Simulation summary

FeNi3 (space group I4/mmm); PBEsol+DMFT; largest local d moment surviving at long times in the paramagnet: 2.459 μ_B; largest equal-time local magnetic moment of any d shell: 2.707 μ_B